Simulation summary

Formula; Symmetry; Method; Largest sphere-integrated spin magnetic moment [μB]
tetragonal Al₈Cu₄Gd; I4/mmm; r2SCAN meta-GGA; 7.14
CeNiGe2; Cmcm; r2SCAN meta-GGA; 0.88